* ZrTiGe2 (Pmn21): r2SCAN meta-GGA (remark: doubtful: it includes the strain energy of another functional's geometry) E$_{f}$ -0.74 eV per atom